DFT results

r2SCAN+rVV10 run on single In atom on unsupported pristine trigonal-prismatic (1H) monolayer MoS2 at 4% equibiaxial tensile strain, adatom at its binding site (remark: the spin state depends on the k-mesh) finished: Hirshfeld magnetic moment of In = 0.00 Bohr magnetons, net magnetic moment (spin) = 1 Bohr magnetons